DFT results

## Pd2P2O7 [C2/c], holes
r2SCAN+SOC results
remark: The undoped crystal's own electrons and holes change the coefficient by 10 μV/K or more up to 10¹⁹ per cm³ at 900 K, and the second set's often at heavier doping and lower temperature too. Those values, of which some even have their sign reversed, hang on the gap, and on giving electrons and holes the same relaxation time. r2SCAN usually makes a gap too narrow. HSE06 gives these bands a gap of 2.85 eV; The holes are so heavy that they may hop rather than move in bands, which the calculation assumes
Seebeck coefficient at 300 K (doping 1e+18 per cm³): 794 μV/K
Seebeck coefficient at 300 K (doping 1e+19 per cm³): 595 μV/K
Seebeck coefficient at 300 K (doping 1e+20 per cm³): 397 μV/K
Seebeck coefficient at 300 K (doping 1e+21 per cm³): 197 μV/K